Se₇Sn₃Te₃Ti₂ (P3m1, no. 156) by HSE => density of electronic states g(E) within roughly 0.4 eV on either side of the Fermi level 0.208 states/eV per atom
MnN₂Se₂ (C2/m, no. 12), parallel spins by rMS-RPBEl => density of electronic states g(E) within roughly 0.4 eV on either side of the Fermi level 0.218 states/eV per atom, spin polarisation near the Fermi level -10.06 %, largest on-site spin moment 2.977 μ_B
Cu5Al6 (Immm), on the lattice of Pt5Al6 by BEEF-vdW => density of electronic states g(E) within roughly 0.4 eV on either side of the Fermi level 0.330 states/eV per atom
Ag₆BiNi₃Sn₂ (P3m1, no. 156) by GGA-PBEsol => density of electronic states g(E) within roughly 0.4 eV on either side of the Fermi level 0.424 states/eV per atom
ordered YAs₀.₁₂₅P₀.₃₇₅Sb₀.₅ (I4/mmm, no. 139) by GGA-PBEsol => density of electronic states g(E) within roughly 0.4 eV on either side of the Fermi level 0.137 states/eV per atom
LuFeSi (Pnma) by HSE => density of electronic states g(E) within roughly 0.4 eV on either side of the Fermi level 0.630 states/eV per atom
HfMg₃Pt₆Ti₂ (Cmmm, no. 65) by r2SCAN+rVV10 => density of electronic states g(E) within roughly 0.4 eV on either side of the Fermi level 0.397 states/eV per atom, spin polarisation near the Fermi level 18.72 %, largest on-site spin moment 0.640 μ_B
PdPt₃Te₈ (R-3m, no. 166) by LDA => density of electronic states g(E) within roughly 0.4 eV on either side of the Fermi level 0.393 states/eV per atom
S₈Sn₂TaZr (P2/m, no. 10), +2.4% biaxial strain parallel to (100), zero out-of-plane strain by r2SCAN+D3(BJ) => density of electronic states g(E) within roughly 0.4 eV on either side of the Fermi level 0.208 states/eV per atom, strain energy Es 8.694 meV atom⁻¹, average in-plane stress (σxx + σyy)/2 (tensile > 0) 2.544 GPa
BaCaCuGe₃Zn₄ (P-4m2, no. 115), biaxial ε∥ = -1.5%, (001) plane by GGA-PBEsol => density of electronic states g(E) within roughly 0.4 eV on either side of the Fermi level 0.309 states/eV per atom, strain energy Es 2.179 meV atom⁻¹, average in-plane stress (σxx + σyy)/2 (tensile > 0) -1.406 GPa
Al₃In₃N₃P₂Sb (Pmm2, no. 25), biaxial ε∥ = -0.5%, (100) plane by HSE => density of electronic states g(E) within roughly 0.4 eV on either side of the Fermi level 0.164 states/eV per atom
Bi₂S₄Sb (Imma, no. 74), uniaxially strained by +2% along [100], zero transverse strain by BEEF-vdW => density of electronic states g(E) within roughly 0.4 eV on either side of the Fermi level 0.352 states/eV per atom
TaWZr2S8 (P3m1) by HSE06+D3(BJ) => density of electronic states g(E) within roughly 0.4 eV on either side of the Fermi level 0.221 states/eV per atom
Pb₂Pd₂U (I4/mmm, no. 139) by LDA => density of electronic states g(E) within roughly 0.4 eV on either side of the Fermi level 2.024 states/eV per atom, largest on-site spin moment 2.559 μ_B
CuMgScZn (P-43m, no. 215) by SCAN+rVV10 => density of electronic states g(E) within roughly 0.4 eV on either side of the Fermi level 0.504 states/eV per atom
beta-Mn-type Al₂CMo₃, uniaxially strained by +0.8% along [111] by SG4 => density of electronic states g(E) within roughly 0.4 eV on either side of the Fermi level 0.675 states/eV per atom
FeNb₂Ta₃ (Cmmm, no. 65), spin-restricted by HSE => density of electronic states g(E) within roughly 0.4 eV on either side of the Fermi level 0.703 states/eV per atom
AuCu3-type Pd₃Y by HSE => density of electronic states g(E) within roughly 0.4 eV on either side of the Fermi level 0.258 states/eV per atom
CFeY₂ (Immm, no. 71), alternating spin-up and spin-down (110) planes by LDA => density of electronic states g(E) within roughly 0.4 eV on either side of the Fermi level 0.961 states/eV per atom, largest on-site spin moment 0.001 μ_B
Al₃BCo₆Y₂ (P-6m2, no. 187) by LDA => density of electronic states g(E) within roughly 0.4 eV on either side of the Fermi level 1.065 states/eV per atom, largest on-site spin moment 0.000 μ_B
MnMoVW (P-43m, no. 215) by GGA-PBEsol => density of electronic states g(E) within roughly 0.4 eV on either side of the Fermi level 0.621 states/eV per atom, ΔE vs. F-43m order 2.024 meV atom⁻¹
GeNi₃Pd₃Si₅ (P4mm, no. 99), uniaxially strained by -3.6% along [110], zero transverse strain by r²SCAN => density of electronic states g(E) within roughly 0.4 eV on either side of the Fermi level 0.276 states/eV per atom, strain energy Es 16.91 meV atom⁻¹, uniaxial tensile stress (negative in compression) -11.99 GPa
As₃B₂In (P6₃mc, no. 186) by LDA => density of electronic states g(E) within roughly 0.4 eV on either side of the Fermi level 0.285 states/eV per atom
In₇Zn₅ (Pmm2, no. 25), in the In₇Sn₅ lattice by vdW-DF3-opt1 (remark: doubtful) => density of electronic states g(E) within roughly 0.4 eV on either side of the Fermi level 0.462 states/eV per atom
AgCaMgSr (Pm, no. 6) by r²SCAN => density of electronic states g(E) within roughly 0.4 eV on either side of the Fermi level 0.710 states/eV per atom
S₈Ta₂VW (Imm2, no. 44), pressurized to 1 GPa by rev-vdW-DF2 => density of electronic states g(E) within roughly 0.4 eV on either side of the Fermi level 0.568 states/eV per atom
Cr₂N₄NbW₄Zr (I4mm, no. 107), uniaxially strained by +2.4% along [001] by r2SCAN+rVV10 => density of electronic states g(E) within roughly 0.4 eV on either side of the Fermi level 0.363 states/eV per atom
S₅Se₃TaW₃ (Cm, no. 8), biaxial ε∥ = -2%, (100) plane by vdW-DF-cx => density of electronic states g(E) within roughly 0.4 eV on either side of the Fermi level 0.287 states/eV per atom
B₂CoPd (P2₁/c, no. 14), uniaxially strained by -1% along [010] by r²SCAN => density of electronic states g(E) within roughly 0.4 eV on either side of the Fermi level 0.432 states/eV per atom
Y6AgIn5 (Cmmm), +1.6% uniaxial strain along [001] by MVS => density of electronic states g(E) within roughly 0.4 eV on either side of the Fermi level 0.497 states/eV per atom
yttrium sesquicarbide (I-43d, no. 220), uniaxially strained by +0.8% along [001] by GGA-PBEsol => density of electronic states g(E) within roughly 0.4 eV on either side of the Fermi level 0.358 states/eV per atom, strain energy Es 0.442 meV atom⁻¹, uniaxial tensile stress (negative in compression) 1.940 GPa
Cl₃FeRb (Pm-3m, no. 221), uniaxially strained by -0.75% along [001] by GGA-PBEsol (remark: doubtful: the average over energy may be far from the value at the Fermi level itself, and can even change the other way) => density of electronic states g(E) within roughly 0.4 eV on either side of the Fermi level 0.833 states/eV per atom